Computed values

1. thermal ALD of ScSi on Sc/Si-terminated ScSi(010) (axes c < a < b) from Sc(Me-amd)3, then SiH3N(CH3)2, doses: 10 Pa for 2 s then 100 Pa for 10 s, with 5 s purges, Me-amd: N,N'-dimethylacetamidinate: a mean-field microkinetic model on r2SCAN+rVV10//rev-vdW-DF2 (worse than guessing on published processes) (remark: this model missed its lab check; the model has no silicide that is richer in Si; the model has no sink for the precursor's carbon, so any that stays limits growth; no growth of ScSi, with solid C favoured; that may be false, as this functional puts deposition too far uphill) net Sc atom uptake per ALD cycle at 200 °C 0.00 atoms/nm²